First-principles data

| Crystal | Symmetry | System | Functional | Remark | Surface energy [J/m2] |
|---|---|---|---|---|---|
| ordered Sn₀.₅Ge₀.₅O₂(010) surface | P2₁/c | t_film = 5.0 Å | rigid-ion Morse (force field) | - | 1.99 |
| delta-tungsten mononitride(112̄0) surface | - | t_film = 8.6 Å | WC | doubtful: it includes the strain energy of another functional's geometry | 2.18 |
| Si₂CGe(100) surface | Pmn2₁ | t_film = 5.2 Å | GGA-PBE | - | 1.19 |
| WGeSi(100) surface | Cmmm | t_film = 4.7 Å | r²SCAN | doubtful: it includes the strain energy of another functional's geometry | 2.00 |